compound  space group  system  method  remark  result  lab value
diamond cubic Si  Fd-3m  interstitial Al  r²SCAN with HSE06 band edges  a charge may not be stable; a lower state may be missing  transition level above valence band (+2/+1) 0.24 eV; transition level below conduction band (+2/+1) 0.90 eV  Si (Fd-3m): defect level above the valence band = 0.17 eV (for Al, interstitial Al, tetrahedral site, double donor (+/++), approximate, DLTS and EPR), defect level above the valence band = 0.17 eV (for Al, interstitial Al, double donor, second donor level (+/++))
Bi on Mo's site in free-standing monolayer 2H-MoS2  -  -  r²SCAN+rVV10+SOC  such values missed their lab check  transition level above valence band (-1/-2) 2.24 eV; transition level below conduction band (-1/-2) -0.51 eV; transition level relative to the vacuum level (-1/-2) -3.88 eV  -
cubic Sc2O3  Ia-3  As on O's site  DD-RSH-CAM  the host's gap may be too wide; this method missed its lab check  transition level above valence band (+3/+1) 3.55 eV; transition level below conduction band (+3/+1) 3.72 eV; transition level above valence band (+1/-1) 4.52 eV; transition level below conduction band (+1/-1) 2.76 eV  -
4H-SiC  -  chlorine substitutional on carbon (ClC), global-minimum configuration found for each charge state  DD-r²SCAN  its two charges lie on unlike sites or axes; not checked against measurements  transition level above valence band (+3/+2) 1.87 eV; pressure coefficient of the transition level's height above the valence band (+3/+2) 7 meV/GPa; pressure coefficient of the transition level's depth below the conduction band (+3/+2) -4 meV/GPa  -
tetragonal ZrO2  -  manganese substitutional on zirconium (MnZr)  hybrid DFT (HSE06)  less sure for a partly filled d or f shell; the host's gap may be too narrow; this method missed its lab check  transition level above valence band (+2/+1) 0.62 eV; transition level below conduction band (+2/+1) 5.12 eV; transition level above valence band (+1/0) 0.92 eV; transition level below conduction band (+1/0) 4.82 eV; transition level above valence band (0/-1) 2.04 eV; transition level below conduction band (0/-1) 3.69 eV  -
monoclinic HfO2  -  fluorine in an interstitial position (F_i), total magnetic moment 2 μB for q = +1 and 1 μB for q = 0, metastable configuration at q = 0  DFT (r2SCAN)  the same atoms are lower as another defect; one charge would lose its carrier to a band; this method missed its lab check  transition level above valence band (+1/0) -0.02 eV; transition level below conduction band (+1/0) 4.60 eV  -
wurtzite AlN  P63mc, No. 186  hydrogen-vacancy pair (H_i–V_N), global-minimum configuration found for each charge state  DFT (r2SCAN)  not checked against measurements  transition level above valence band (-1/-2) 4.69 eV; pressure coefficient of the transition level's height above the valence band (-1/-2) 11 meV/GPa; pressure coefficient of the transition level's depth below the conduction band (-1/-2) 31 meV/GPa  -
CaF2  Fm-3m  S on F's site  G0W0 from r²SCAN + r²SCAN relaxation energies  a charge may not be stable; the host's gap may be too narrow; not converged with the cell's size; not checked against measurements  transition level above valence band (+2/+1) 3.79 eV  -
anatase TiO2  I41/amd, No. 141  bromine substitutional on oxygen (BrO)  G0W0 from r²SCAN + r²SCAN relaxation energies  the host's gap is unsure; not converged with the cell's size; not checked against measurements  transition level above valence band (+5/+3) 0.90 eV  -
alpha-Ga2O3  R-3c, No. 167  tin substitutional on gallium (SnGa)  DD-RSH-CAM + a hydrogenic model with r²SCAN's band mass  the host's gap may be too wide; this method missed its lab check  transition level above valence band (+1/0) 5.89 eV; transition level below conduction band (+1/0) 0.02 eV  Ga2O3 (β, C2/m): defect level below the conduction band = 10 meV (for Sn, donor, activation energy)
B-Nb2O5  C2/c  interstitial Ta  r²SCAN with HSE06 band edges  a lower state may be missing; spin-orbit coupling matters here, and is left out; less sure for a partly filled d or f shell; an unsure finite-size correction; the host's gap is unsure; the guest may have taken a host atom's site  transition level above valence band (+5/+3) 3.25 eV; transition level below conduction band (+5/+3) 0.81 eV  -
HfZrO4  Cmmm  P on Hf's site  DD-RSH-CAM  this method missed its lab check  transition level above valence band (+1/-1) 4.40 eV; transition level below conduction band (+1/-1) 2.05 eV  -
interstitial Ni inside the layer in free-standing monolayer GaSe  -  -  r²SCAN+rVV10  such values missed their lab check  transition level above valence band (-1/-2) 3.21 eV; transition level below conduction band (-1/-2) -0.62 eV; transition level relative to the vacuum level (-1/-2) -2.87 eV  -
BN  F-43m, No. 216  carbon substitutional on nitrogen (CN), global-minimum configuration found for each charge state  hybrid DFT (HSE06)  not checked against measurements  transition level above valence band (0/-1) 0.99 eV; pressure coefficient of the transition level's height above the valence band (0/-1) 0 meV/GPa; pressure coefficient of the transition level's depth below the conduction band (0/-1) 3 meV/GPa  -
α-Al2O3  -  carbon substitutional on aluminum (CAl), global-minimum configuration found for each charge state  hybrid DFT (HSE06)  not checked against measurements  transition level above valence band (0/-1) 5.04 eV; pressure coefficient of the transition level's height above the valence band (0/-1) 12 meV/GPa; pressure coefficient of the transition level's depth below the conduction band (0/-1) 40 meV/GPa  -
sinoite (Si2N2O)  -  zinc substitutional on silicon (ZnSi), global-minimum configuration found for each charge state  hybrid DFT (HSE06)  not checked against measurements  transition level above valence band (-1/-2) 1.90 eV; pressure coefficient of the transition level's height above the valence band (-1/-2) 18 meV/GPa; pressure coefficient of the transition level's depth below the conduction band (-1/-2) 39 meV/GPa  -
interstitial C inside the layer in free-standing monolayer 2H-MoSe2  -  -  dielectric-dependent range-separated hybrid r²SCAN  the defect holds the carrier little better than the perfect sheet does; the same atoms are lower as another defect; such values missed their lab check  transition level above valence band (0/-1) 2.44 eV; transition level below conduction band (0/-1) -0.01 eV; transition level relative to the vacuum level (0/-1) -3.54 eV  -
BiOCl (monolayer, free-standing), defect: V_O  -  -  dielectric-dependent range-separated hybrid r²SCAN  such values missed their lab check  transition level above valence band (+2/0) 3.02 eV; transition level below conduction band (+2/0) 1.92 eV; transition level relative to the vacuum level (+2/0) -5.79 eV; transition level above valence band (0/-2) 4.18 eV; transition level below conduction band (0/-2) 0.75 eV; transition level relative to the vacuum level (0/-2) -4.63 eV  -
YAG (Y3Al5O12)  Ia-3d, No. 230  sodium substitutional on aluminum (NaAl), Wyckoff 16a site, 6-fold coordinated by O, mean neighbour distance 1.92 Å  DD-RSH-CAM  a lower state may be missing; a charge may not be stable; the host's gap may be too wide  transition level above valence band (-1/-2) 2.55 eV; transition level below conduction band (-1/-2) 5.54 eV  -
CuAu-I GaAlAs2  -  sodium substitutional on gallium (NaGa), atomically ordered alloy  hybrid DFT (HSE06)  may be too deep  transition level above valence band (0/-1) 0.30 eV; transition level below conduction band (0/-1) 1.54 eV; transition level above valence band (-1/-2) 0.72 eV; transition level below conduction band (-1/-2) 1.12 eV  -
CuAu-I ordered InGaAs2  P-4m2  vacancy of In next to interstitial H, an ordered alloy, in its lowest form at each charge  hybrid DFT (HSE06)  not checked against measurements  transition level above valence band (0/-1) 0.06 eV; pressure coefficient of the transition level's height above the valence band (0/-1) 26 meV/GPa; pressure coefficient of the transition level's depth below the conduction band (0/-1) 77 meV/GPa  -
ZnInGaO4  R3m  vanadium (V, which isn't a vacancy) on Ga's site  G0W0 from r²SCAN + r²SCAN relaxation energies  less sure for a partly filled d or f shell; the host's gap may be too narrow; not converged with the cell's size; not checked against measurements  transition level above valence band (+2/+1) 1.82 eV  -
interstitial Mg solute atom in hydrogen-containing amorphous silicon nitride (SiN:H, 20% H)  -  cell average, taking the minimum-energy configuration from each cell  HSE06 on r²SCAN geometries  not checked against measurements; the glass is a bond-switching model; the guest binds to a flaw of the glass in some cells; a charge between them is left out, as it didn't stay on the guest  transition level above valence band (+2/0) 2.27 eV  -
zinc-blende GaSb  F-43m, No. 216  tellurium substitutional on antimony (TeSb)  r²SCAN+rVV10 with HSE06 band edges + a hydrogenic model with r²SCAN's band mass  an unsure finite-size correction; spin-orbit coupling matters here, and is left out; this method missed its lab check  transition level above valence band (+1/0) 0.88 eV; transition level below conduction band (+1/0) 0.00 eV  -
S interstitial inside the layer of free-standing monolayer 2H-WS2  -  -  r²SCAN+rVV10+SOC  the same atoms are lower as another defect; such values missed their lab check  transition level above valence band (0/-1) 1.89 eV; transition level below conduction band (0/-1) -0.18 eV; transition level relative to the vacuum level (0/-1) -3.83 eV; transition level above valence band (-1/-2) 2.13 eV; transition level below conduction band (-1/-2) -0.42 eV; transition level relative to the vacuum level (-1/-2) -3.59 eV  -
alpha-quartz SiO2  -  vacancy-tin pair (VO–SnSi), N↑ − N↓ equivalent to 0 μB at q = +2 and 1 μB at q = +1  DD-r²SCAN  it has rearranged away from the named sites; one charge is never the lowest (negative U); an unsure charge correction  transition level above valence band (+2/+1) 3.61 eV; transition level below conduction band (+2/+1) 6.97 eV  -
In3AlAs4  P-43m, No. 215  nitrogen in an interstitial position (N_i), atomically ordered alloy  hybrid DFT (HSE06)  a lower state may be missing; spin-orbit coupling matters here, and is left out; this method missed its lab check  transition level above valence band (+1/0) 0.30 eV; transition level below conduction band (+1/0) 0.74 eV  -
MgO  Fm-3m  Ti on Mg's site  hybrid DFT (HSE06)  less sure for a partly filled d or f shell; the host's gap may be too narrow; this method missed its lab check  transition level above valence band (+2/+1) 3.06 eV; transition level below conduction band (+2/+1) 3.48 eV; transition level above valence band (+1/0) 4.94 eV; transition level below conduction band (+1/0) 1.60 eV  -
α-Si3N4  P31c, No. 159  boron substitutional on silicon (BSi), at the 6c position, 4 × N at ⟨d⟩ = 1.73 Å  DD-RSH-CAM  this method missed its lab check  transition level above valence band (0/-1) 1.61 eV; transition level below conduction band (0/-1) 5.64 eV  -
Mn on Zr's site in free-standing monolayer 1T-ZrS2  -  -  r²SCAN+rVV10+SOC  such values missed their lab check  transition level above valence band (+2/0) -0.30 eV; transition level below conduction band (+2/0) 1.80 eV; transition level relative to the vacuum level (+2/0) -7.06 eV  -
B-Ta2O5  C2/c, No. 15  rhodium substitutional on tantalum (RhTa)  r²SCAN with HSE06 band edges  less sure for a partly filled d or f shell; the host's gap is unsure  transition level above valence band (-2/-3) 4.32 eV; transition level below conduction band (-2/-3) 0.42 eV  -
diamond-cubic Ge  Fd-3m  C on Ge's site next to a vacancy of Ge, net spin 0 μB at charge 0 and 1 μB at charge -1  DD-r²SCAN  the spin is unsure; may be a broken-symmetry spin state  transition level above valence band (0/-1) 0.16 eV; transition level below conduction band (0/-1) 0.54 eV  -